| formula | space group | case | theory | remark | volume [Å³/atom] |
|---|---|---|---|---|---|
| Fe7Co2 | P-3m1 | - | LDA | - | 10.6 |
| Ni9Al2Si | P4/mmm | under an applied pressure of 3 GPa | TM | - | 10.5 |
| Sc5SnSe4 | I4/m | - | PET-OMat-S (machine-learned potential) | - | 21.6 |
| TiVCrN3 | P3m1 | - | SCAN | doubtful | 9.2 |